Computed values

Crystal & Symmetry & System & Method & Remark & Result & experiment \\
\hline
SrCP₂ & R3̄m & - & PBEsol & - & effective mass of electrons 0.23 m0 & - \\
AuCu3-type ScGa₃ & - & - & WC & doubtful: it includes the strain energy of another functional's geometry & enthalpy of formation -0.56 eV/atom & - \\
zinc-blende BP & F4̄3m & at 6 GPa & PBEsol & - & lattice parameter a 4.471 Å; mass density 3.105 g cm⁻³; average nearest-neighbor distance 1.936 Å; shortest B–X distance (X in the first shell) 1.936 Å; maximum first-shell bond length around boron 1.936 Å; volumetric strain -3.277 % & BP (cubic, F-43m) at ambient pressure: density 2.97 g/cm³; BP (zincblende, F-43m) at ambient pressure: a = 4.538 Å (298 K) \\
Sr3Ga3Si2GeH3 & R3 & - & PET-OMAD-S (machine-learned potential) & - & enthalpy of formation -0.49 eV/atom & - \\